First-principles data

Si: silicon with 1 Al and 1 F added, in charge state +1, structure 7fee18 was studied in r2SCAN, where its E − E_initial equals -0.24 eV.